Computed values

| formula | symmetry | functional | result | expt. |
|---|---|---|---|---|
| barium tetratitanate | Pmmn, no. 59 | r2SCAN | share of the positive part of the expansion at 300 K that modes with a negative Grüneisen parameter cancel, by r2SCAN 4 %; mean linear thermal expansion at 300 K in the full quasi-harmonic approximation by r2SCAN 8.5 10⁻⁶/K; thermal pressure coefficient from 300 to 1000 K by r2SCAN 4.17 MPa/K | linear thermal expansion coefficient = 8.7 10⁻⁶/K (300 to 1000 K) |
| FeCo7 | Fm-3m, no. 225 | r2SCAN | share of the positive part of the expansion at 300 K that modes with a negative Grüneisen parameter cancel, by r2SCAN 0.00 %; mean linear thermal expansion at 300 K in the full quasi-harmonic approximation by r2SCAN 9.9 10⁻⁶/K | - |